Computed values

RPBE run on Ni diffusion in bulk hcp Ru (remark: the same calculation in r2SCAN missed its lab check) finished: diffusion barrier of the Ni_RuV_Ru pair = 1.96 eV